| crystal | symmetry | case | theory | remark | result |
|---|---|---|---|---|---|
| Ga4B3P7 | R3 | - | r2SCAN | - | ΔH_f -0.36 eV atom⁻¹ |
| RbIBr6 | R-3m | at the lattice parameters of RbICl6 | r2SCAN | - | median energy of optical excitations 1.362 eV |
| Ga5Al3Te3Se5 | P3m1 | [11-20]–[1-100] shear strain: +1.2% | rev-vdW-DF2 | - | electron band mass 0.12 m_e |
| RbKInSb | P-6m2 | - | r2SCAN | doubtful | volume per atom 39.3 A^3/atom |
| ordered WSe0.25Te1.75 | Pm | +2.4% strain along the [100] axis, no transverse cell relaxation | LDA | - | calculated band gap 0.62 eV |
| KBa2PtO6 | P4/mmm | - | v2-sregTM | doubtful | electronic DOS in a window of about ±0.2 eV centered on the Fermi energy 1.149 states/eV per atom |
| Mg3Cu2Zn2P4 | P-3m1 | under uniaxial strain of -0.8% in the [11-20] direction | PET-MAD-S 1.6 (machine-learned potential) | - | volume per atom 16.2 A^3/atom |
| Bi2InSe4Cl | C2/m | - | r2SCAN | doubtful: it relaxed to a cell whose proportions differ from the given one's by over 8%; without LO-TO splitting | highest-frequency Γ mode without LO–TO splitting 196 cm^-1 |